DFT (PBE) run on A15 Ti3Ir, Pd_Ir, 1 in 8 finished: lattice parameter a = 5.022 Å, mean distance between the dopant and its 12 nearest neighbours = 2.837 Å, change in average atomic volume = 0.366 %